{"formula": "Na2YInI6", "sg": "R3", "case": "neutral Na vacancy (site 2 of 2), 30-atom cell, from the pure elements", "xc": "HSE", "defect formation energy [eV]": 2.96}
{"formula": "CdHg2Te3", "sg": "Pmm2, no. 25", "case": "neutral native Hg interstitial (Hg_i), relative to the pure elements, supercell of 24 atoms", "xc": "DFT-LDA", "remark": "doubtful: it includes the strain energy of another functional's geometry", "defect formation energy [eV]": 0.90}
{"formula": "Na3Mn2SbO6", "sg": "C2/m, no. 12", "case": "neutral Sb vacancy (V_Sb), relative to the pure elements, supercell of 48 atoms", "xc": "vdW-DF2", "remark": "doubtful: it includes the strain energy of another functional's geometry", "defect formation energy [eV]": -1.02}
{"formula": "Y3RhPd2In2Sn", "sg": "Cm, no. 8", "case": "neutral antisite Sn on the In sublattice (Sn_In), relative to the pure elements, supercell of 27 atoms", "xc": "HSE", "remark": "doubtful: it includes the strain energy of another functional's geometry", "defect formation energy [eV]": -0.54}